Within DFT-PBEsol, YGe3 in Cmcm is found to have a volume of 20 Å³/atom.

SiB2 in P6/mmm was studied in DFT-r2SCAN, where its spin polarisation of the current, negative for the minority spin equals 0.00 %, its lowest plasma frequency of any direction equals 11.68 eV, its highest plasma frequency of any direction equals 13.11 eV, its resistivity times mean free path equals 6.0 10⁻¹⁶ Ω m², its resistivity times mean free path, along the best axis equals 4.9 10⁻¹⁶ Ω m² and its resistivity times mean free path, along the worst axis equals 6.7 10⁻¹⁶ Ω m².